Within r2SCAN, tetragonal MgCo2Al3 (P4/mmm, no. 123) is found to have an average Bader volume per Mg atom of 6.6 Å3, an average Bader volume per Co atom of 20.0 Å3 and an average Bader volume per Al atom of 12.0 Å3.
Within r2SCAN+rVV10, trigonal Rb2Pb2AsP (P3m1, no. 156) is found to have an average Bader volume per Rb atom of 29.9 Å3, an average Bader volume per Pb atom of 37.5 Å3, an average Bader volume per As atom of 34.5 Å3 and an average Bader volume per P atom of 32.8 Å3.
rhombohedral La8PdAs3Te4 (R-3m, no. 166) was studied in r2SCAN+rVV10, where its average Bader volume per La atom equals 23.9 Å3, its average Bader volume per Pd atom equals 35.4 Å3, its average Bader volume per As atom equals 35.7 Å3 and its average Bader volume per Te atom equals 42.4 Å3.
triclinic Y4CoAu (P-1, no. 2) was studied in r2SCAN, where its average Bader volume per Y atom equals 21.1 Å3, its average Bader volume per Co atom equals 29.4 Å3 and its average Bader volume per Au atom equals 42.4 Å3.
triclinic C36H28Fe3N10S2 (P-1, no. 2) was studied in r2SCAN+rVV10, where its average Bader volume per Fe atom equals 9.6 Å3, its average Bader volume per C atom equals 10.7 Å3, its average Bader volume per N atom equals 12.5 Å3, its average Bader volume per H atom equals 6.5 Å3 and its average Bader volume per S atom equals 32.4 Å3.
Within r2SCAN, triclinic Th9PaO20 (P-1, no. 2) is found to have an average Bader volume per Th atom of 17.1 Å3, an average Bader volume per Pa atom of 16.8 Å3 and an average Bader volume per O atom of 13.3 Å3.
Within r2SCAN, tetragonal CoRh6Pt (P4/mmm, no. 123) is found to have an average Bader volume per Co atom of 10.2 Å3, an average Bader volume per Rh atom of 13.9 Å3 and an average Bader volume per Pt atom of 15.7 Å3.
Within r2SCAN+rVV10, orthorhombic RbEuCl3 (Pnma, no. 62) is found to have an average Bader volume per Rb atom of 28.7 Å3, an average Bader volume per Eu atom of 20.2 Å3 and an average Bader volume per Cl atom of 36.6 Å3.
Within r2SCAN, CaNi2In2 (C2/m) is found to have an average Bader volume per Ca atom of 14.7 Å3, an average Bader volume per Ni atom of 17.7 Å3 and an average Bader volume per In atom of 25.1 Å3.
Within r2SCAN+rVV10, triclinic C12H12O4 (P-1, no. 2) is found to have an average Bader volume per C atom of 9.2 Å3, an average Bader volume per H atom of 6.2 Å3 and an average Bader volume per O atom of 15.0 Å3.
Within r2SCAN, SrAg9Sn2 (R-3m) is found to have an average Bader volume per Sr atom of 19.5 Å3, an average Bader volume per Ag atom of 19.8 Å3 and an average Bader volume per Sn atom of 26.1 Å3.
Within r2SCAN, CoPa2S6 (P21/c) is found to have an average Bader volume per Co atom of 9.7 Å3, an average Bader volume per Pa atom of 17.8 Å3 and an average Bader volume per S atom of 21.8 Å3.
triclinic Sr4Nb2O9 (P1, no. 1) was studied in r2SCAN, where its average Bader volume per Sr atom equals 17.4 Å3, its average Bader volume per Nb atom equals 10.7 Å3 and its average Bader volume per O atom equals 16.8 Å3.
Within r2SCAN, orthorhombic SrPd2Zn3 (Cmcm, no. 63) is found to have an average Bader volume per Sr atom of 20.1 Å3, an average Bader volume per Pd atom of 21.5 Å3 and an average Bader volume per Zn atom of 17.0 Å3.
Within r2SCAN, monoclinic FeAsO (P2_1/c, no. 14) is found to have an average Bader volume per Fe atom of 10.3 Å3, an average Bader volume per As atom of 17.9 Å3 and an average Bader volume per O atom of 11.4 Å3.
monoclinic ScNi3P2 (C2/m, no. 12) was studied in r2SCAN, where its average Bader volume per Sc atom equals 10.3 Å3, its average Bader volume per Ni atom equals 11.1 Å3 and its average Bader volume per P atom equals 15.6 Å3.